Calculated properties

HSE06 run on (0001)-oriented Mg4In3 surface (P63/m), film thickness 10.6 Å finished: calculated band-gap energy = 0.00 eV
BLYP run on Nb2Mo4IrRh (Pm) finished: calculated band-gap energy = 0.00 eV
HSE06 run on (0001)-oriented PtCu3 surface (P63/mmc), film thickness 6.3 Å finished: calculated band-gap energy = 0.00 eV [experiment: bulk PtCu3 (disordered fcc (A1), Fm-3m): band gap = 0 eV (metallic, no gap)]
HSE06 run on (11-20)-oriented CsTiO6I surface (P312), film thickness 5.2 Å finished: calculated band-gap energy = 4.15 eV
HSE06 run on Hf2Co3Si4 (P21/c) finished: calculated band-gap energy = 0.00 eV
revTPSS run on PbSiGe6 (I-4) finished: calculated band-gap energy = 0.00 eV
PBEsol run on (10-10)-oriented Y2MnGa3 surface (P63/mmc), film thickness 4.8 Å finished: calculated band-gap energy = 0.00 eV
HSE06 run on (010)-oriented Sr4RhAg surface (C2/c), film thickness 14.4 Å finished: calculated band-gap energy = 0.00 eV